diopside (CaMgSi2O6) (C2/c), substitutional Pr on the Ca site (Pr_Ca) by r2SCAN with HSE06 band edges => unpaired electrons outside 4f shells (charge +1) 0.00, unpaired electrons outside 4f shells (charge 0) 1
Nb3TeSe3 (P63/m), random solid solution by r2SCAN+rVV10 => formation energy -0.9 eV/atom